DFT results

Calculations on the (10-10) surface of Nb2RuCo3 [P63/mmc] (4.1 Å film) with GGA-PBEsol yield an E_vac − EF of 4.19 eV.

With HISS, we obtain for a (10-10) slab of SnFe5 [P-3m1] (7.1 Å thick) an E_vac − EF of 3.76 eV.

With GGA-PBEsol, we obtain for a (110) slab of Sn4CdTe5 [I4/mmm] (9.4 Å thick) an E_vac − EF of 4.08 eV.

Calculations on Sb-site Pb in a sheet of SbSeO (1 out of 10) with r2SCAN meta-GGA (remark: doubtful) yield an E_vac − EF of 4.85 eV.

Calculations on a film, in (110) orientation, of Ga2Ba3 (about 12 Å thick, with strontium in place of the outermost barium) with r2SCAN meta-GGA yield an E_vac − EF of 2.44 eV.

Calculations on a (10-10) slab of calcium-intercalated graphite (CaC6) (6.2 Å thick) with GGA-PBEsol yield an E_vac − EF of 3.29 eV.

With HSEsol, we obtain for a (001) slab of SnInZr [Cmcm] (8.3 Å thick) an E_vac − EF of 4.10 eV.

Calculations on a (110) slab of Al7Ag3 [C2/m] (8.7 Å thick) with vdW-DF-C09 yield an E_vac − EF of 4.00 eV.

Calculations on a (10-10) slab of Mo6Nb [R-3] (3.4 Å thick) with r2SCAN meta-GGA yield an E_vac − EF of 4.38 eV.

With GGA-PBEsol, we obtain for a (10-10) slab of Ga4NiCo2Ir [R-3m] (4.7 Å thick) an E_vac − EF of 4.64 eV.

Calculations on a (100) slab of Al2GaAuLa [Imm2] (4.3 Å thick) with DFT-LDA yield an E_vac − EF of 4.29 eV.

With r2SCAN meta-GGA, we obtain for a (010) slab of Ta2ZrC3 [C2/c] (9.6 Å thick) an E_vac − EF of 3.22 eV.

Calculations on a (010) slab of La6GeTe3S2 [C2/m] (12.9 Å thick) with GGA-PBEsol yield an E_vac − EF of 2.64 eV.

With r2SCAN+SOC, we obtain for the (110) surface of ZrTaC [C2/m] (9.1 Å film) an E_vac − EF of 2.92 eV.

Calculations on a (11-20) slab of ZnAuLa2Si2 [P-6m2] (4.3 Å thick) with r2SCAN+SOC yield an E_vac − EF of 3.36 eV.

Calculations on an atomically thin sheet of Sn3Se4 with SCAN+rVV10 yield an E_vac − EF of 5.32 eV.

With r2SCAN+D3(BJ)-ATM, we obtain for a (010) slab of Ga6Ag5Mg [C2/m] (8.8 Å thick) an E_vac − EF of 4.28 eV.

With r2SCAN meta-GGA, we obtain for a (110) slab of CdBa2 [I4/mmm] (17.8 Å thick) an E_vac − EF of 2.48 eV.

With GGA-PBEsol, we obtain for Bi substituting for Te in a sheet of MoSeTe (1 in 12) an E_vac − EF of 4.76 eV.

Calculations on an atomically thin sheet of Sn3MoHfSe10 [Cm] (1-layer) with vdW-DF-cx (remark: doubtful) yield an E_vac − EF of 5.55 eV.

With DFT-LDA, we obtain for an atomically thin sheet of PtSnTaS6 [Cm] (1-layer) (remark: doubtful) an E_vac − EF of 5.54 eV.

With r2SCAN meta-GGA, we obtain for a (100) slab of Pd2Ta [Immm] (5.7 Å thick) an E_vac − EF of 4.37 eV.

With GGA-PBEsol, we obtain for the (11-20) surface of TaCoNiSi3 [R3m] (9.6 Å film) an E_vac − EF of 4.60 eV.

With HSE06 hybrid DFT, we obtain for the (110) surface of FeNi3P2 [C2/c] (13.5 Å film) an E_vac − EF of 4.67 eV.

With MS1, we obtain for a (110) film of MgZrPd2 (about 9 Å thick, with Sn for the outermost Mg) an E_vac − EF of 4.10 eV.

With r2SCAN meta-GGA, we obtain for a sheet of TaSe2 an E_vac − EF of 5.55 eV.

Calculations on a (10-10) slab of Mo2FeKO8 [P-3m1] (4.9 Å thick) with LDA+U yield an E_vac − EF of 5.20 eV.

Calculations on a film, in (0001) orientation, of ZnMg4Ca2 (thickness: approx. 15 Å, indexing: ordered cell) with r2SCAN meta-GGA yield an E_vac − EF of 3.80 eV.

With GGA-PBEsol, we obtain for a (11-20) slab of SnTi4C2P [P-6m2] (4.7 Å thick) an E_vac − EF of 3.88 eV.

Calculations on a (100) slab of TaBa2S2Se2 [I4/mmm] (11.9 Å thick) with r2SCAN meta-GGA yield an E_vac − EF of 3.32 eV.

Calculations on a (110) slab of Mo8Ta [I4/mmm] (20.0 Å thick) with GGA-PBEsol yield an E_vac − EF of 4.62 eV.

With r2SCAN+SOC, we obtain for a (10-10) slab of Al3AuY3Si2 [P-62m] (6.0 Å thick) (remark: doubtful) an E_vac − EF of 2.95 eV.